Computed values

freestanding (001)-oriented film of GeO2 in the α-PbO2 structure (Pbcn, 6 cation layers thick), indices defined for lattice constants 4.3, 5.3, 4.8 Å, nothing adsorbed by r2SCAN+rVV10 (remark: not checked against measurements) → surface stress f along the 4.30 Å cell axis (f > 0 for tension) -0.80 N/m, diagonal component of the surface stress tensor perpendicular to the 4.30 Å lattice vector (tension taken as positive) -5.67 N/m